Computed values

Crystal	Case	Theory	Nearest-neighbor Si–N distance (4 N atoms) [Å]	Si–N stretching force constant for the 4 nearest N neighbors [eV/Å²]
c-BN	point defect Si_B, charge state +1	HSE06	1.68	25.4